Task: estimate the PBEsol ΔSCF on HSE06 geometries result for an O atom (bonded to 4 Al at 1.80 to 2.04 Å; 4.4 Å from the defect's centre; 4.1 Å into the amorphous Al2O3 from the interface) at an O vacancy (charge +2; 3.1 Å into the amorphous Al2O3 from the interface) in a stack of ZrO2 on Al2O3 (both amorphous) (remark: atoms' shifts narrowly missed their lab check; one small model of the interface; includes a wider rearrangement of the stack; atoms move off their sites; the defect has rebonded away from its first site; not converged with the cell's size).
Answer: EB(O 1s, with defect) − EB(O 1s, same atom without defect) 1.04 eV and initial-state contribution to the O 1s core-level shift relative to the same atom without the defect 1.22 eV

Q: What does binary-encounter-Bethe (BEB) theory on Hartree-Fock orbitals with an ωB97M-V threshold give for gaseous EtNH2 (name: ethylamine) (remark: not checked against measurements)?
A: The peak position of the electron-impact ionization cross section is 78 eV.

Q: What does r2SCAN+rVV10 give for the etch step (*Si)3Si• + CF4(g) → (*Si)3SiF + CF3(g) (the dangling bond taking F from CF4) on Si(111) surface with each topmost Si atom bonded to one H atom (supercell cross-section 1.15 nm²) (remark: this method missed its lab check on barriers; semilocal DFT tends to lower or remove radicals' barriers)?
A: The barrier height ΔE‡ above the adsorbed pre-reaction complex is 1.26 eV, the transition-state energy relative to the separated reactants is 1.13 eV, the backward activation energy Ea,b (adsorbed products as reference) is 1.61 eV and the max(E_later − E_earlier) over all pairs of states on the reaction pathway, desorption included is 1.26 eV.

Q: What does r2SCAN meta-GGA give for an O atom (bonded to 2 In and 2 Zn; 3.54 Å from the defect) at interstitial H (charge +1; as a hydroxyl; nearest metals Zn at 2.5 Å, In at 2.6 Å, Ga at 2.6 Å, In at 3.3 Å and Ga at 3.4 Å) in amorphous oxide with a metal composition of In:Ga:Zn = 4:2:3 (remark: not checked against measurements; a learned potential made the glass; includes a lasting rearrangement of the glass; without the cell's charged background, about 0.2 eV higher per unit of positive charge; with the core hole its sign may differ)?
A: The initial-state contribution to the O 1s binding energy shift from the average over O atoms in the defect-free film is -0.03 eV and the initial-state contribution to the O 1s binding energy shift, referenced to the same atom with no defect present is -0.08 eV.

Task: estimate the scalar-relativistic PBE0 result for an isolated pair of neutral Cd and Hg atoms (lowest electronic state found, head-on collision, by centre-of-mass energy) (remark: not checked against measurements).
Answer: classical turning point at 1 eV 2.406 Å, classical turning point at 3 eV 2.141 Å, classical turning point at 10 eV 1.845 Å, classical turning point at 30 eV 1.577 Å, classical turning point at 100 eV 1.282 Å and classical turning point at 300 eV 1.017 Å

Task: estimate the r2SCAN+rVV10//rev-vdW-DF2 result for CCHCHCC adsorbed on Mo/N-terminated β-Mo2N(001) (remark: the same calculation in rev-vdW-DF2 missed its lab check).
Answer: formation energy (reference species: CH4(g), H2(g)) 6.03 eV

Task: estimate the r2SCAN + Boltzmann transport with a constant mean free path result for antiperovskite Sc3TlC (geometry optimized at the r²SCAN level) (remark: this method missed its lab check; its Fermi surface is small, so slight doping could change this greatly).
Answer: apparent carrier conc. n_Hall at 295 K (from magnitude of avg. RH) 0.0361 ×10²² cm⁻³ and μ_Hall/ℓ (T = 295 K, MFP ℓ in nm) 4.47 cm²/Vs

Q: What does r2SCAN meta-GGA give for substitutional Zn on the Al site at the Σ3 (112)[1-10] symmetric tilt grain boundary of CsCl-type RuAl (most open Al substitutional site, solute coverage 1/0.87 nm⁻²) (remark: not checked against measurements; the host has moments that may be an artifact)?
A: The solute segregation energy, referenced to a substitutional site in bulk RuAl (negative values favour segregation) is -0.15 eV.

Q: What does r2SCAN meta-GGA give for an O atom (bonded to 2 In and 1 Ga; 2.96 Å from the defect) at an O vacancy (charge 0; the missing O was bonded to 1 In, 1 Ga and 1 Zn; nearest metals In at 1.7 Å, Ga at 1.7 Å, Zn at 2.4 Å, Ga at 3.0 Å and Zn at 3.7 Å) in low-density a-InGaZnO4 model with ρ = 4.75 g·cm⁻³ (remark: such values missed their lab check; a learned potential made the glass)?
A: The ¹⁷O C_Q is 4.83 MHz and the η (EFG) is 0.53.

Q: What does ωB97M-V//ωB97X-D3(BJ) give for an intermediate in the gas-phase ligand-exchange reaction IrF6 + BCl3 → IrClF5 + BCl2F (quartet, whose only reacting bonds are the old Ir-F and the new B-F) (remark: not checked against measurements; strong spin-orbit coupling is left out)?
A: The enthalpy minus the summed enthalpies of the isolated reactants, all at 298 K is 8.0 kJ/mol.

Q: What does PBE0-D3(BJ) on r2SCAN+rVV10 geometries give for the reaction Si-C + H2 → Si-H + H-C of one molecule with one Si-C bond in amorphous organosilicate dielectric (SiCOH) with a CH2 bridge fraction of 0.25 (model composition Si32C16O48H32) (one site picked for a low-lying product, d(Si–C) = 1.87 Å, attacked Si bound to 2 O + 2 C, leaving C to 2 H + 2 Si, ∠Si–C–X = 107°, 111°, 116°) (remark: the same calculation in r2SCAN+rVV10 missed its lab check on reaction energies; the glass is a bond-switching model)?
A: The overall reaction energy from the free gas molecule and guest-free glass to the product (negative if downhill) is -0.25 eV.

Task: estimate the r2SCAN meta-GGA result for H at an interstitial site complexed with a B atom occupying a Ga lattice site in zinc-blende GaAs (charge 0, C3v symmetry, atom: the defect's H, with 1 B as neighbours).
Answer: largest wavenumber from the one-atom partial Hessian (rest of the lattice frozen) 1961 cm-1, single-atom vibrational frequency along the axis of intermediate stiffness with all other atoms frozen 765 cm-1 and single-atom vibrational frequency in the softest direction with all other atoms frozen 765 cm-1

Q: What does DD-RSH-CAM give for Si at an interstitial site in orthorhombic GeAsSe in Pnna (remark: a further charge may be stable; a lower state may be missing; the guest may have taken a host atom's site; this method missed its lab check)?
A: The lowest stable charge state is 0.00 e.

Task: estimate the CCSD(T)//ωB97X-D3(BJ) result for dissociative electron attachment to gas-phase SnH2(CF3) yielding H⁻ and SnH(CF3) (remark: not checked against measurements).
Answer: thermochemical reaction threshold ΔE(0 K) 1.14 eV

Task: estimate the harmonic transition-state theory on RPBE//rev-vdW-DF2 result for the reaction AlH(CH3)* → Al(CH3)* + H* on Al/Sc-terminated Al3Sc(111) (remark: no saddle was found on the path).
Answer: 200 °C forward rate constant, log10(k/s⁻¹) 9.7, 300 °C forward rate constant, log10(k/s⁻¹) 10.4, 400 °C forward rate constant, log10(k/s⁻¹) 10.9 and lg(k_rev/s⁻¹) at 300 °C, site-normalised, unit coverages 9.5

Task: estimate the r2SCAN meta-GGA result for a Ga atom (neighbours O at 1.88, 1.89 and 1.90 Å; H at 1.54 Å; nearest metal Ga at 3.01 Å; 1.54 Å from the defect) at an O vacancy holding two H (charge 0; as two H on metals; the missing O was bonded to 1 In, 1 Ga and 2 Zn; nearest metals Zn at 1.7 Å, Ga at 1.9 Å, Zn at 2.3 Å, In at 2.4 Å and Zn at 3.5 Å) in amorphous oxide with a metal composition of In:Ga:Zn = 1:3:2 (remark: such values missed their lab check; a learned potential made the glass; the sign means little, as η is near 1).
Answer: ⁷¹Ga quadrupole coupling constant (C_Q) -28.4 MHz and η (EFG) 0.96